[DD-r2SCANH with spin-orbit coupling] CaCdHf2O6 [Pmn21]: theoretical Eg = 5.88 eV